PBEsol ΔSCF on r2SCAN+rVV10 geometries run on Ru(0001), with a full layer of H in fcc hollows, surface Ru atom (bonded to 2 H and 9 Ru; level with the adsorbate-free surface's top heavy atom; one of 3 alike) beside reacted Ta(NtBu)(NEt2)3 (turned into C16H40N4Ta (with H from the slab, with no bond to the surface)), coverage 0.63 per nm² (remark: its lab check passed, but had no case like this; other products may be lower) finished: core-level Ru 3d5/2 binding energy (from the Fermi level, calibrated to one measured line) = 279.72 eV, core-level Ru 3d5/2 binding-energy shift (relative to the substrate's own line) = -0.27 eV